Computed values

vacancy-compensated Zn-doped zinc-blende GaN (18.8% of cation sites substituted, 6.25% of N sites vacant), stress-free, one quasi-random Ga39Zn9N45 cell by DFT-r2SCAN (remark: the same calculation in HSE06 missed its lab check) → calculated band gap (counting any defect levels) 0.92 eV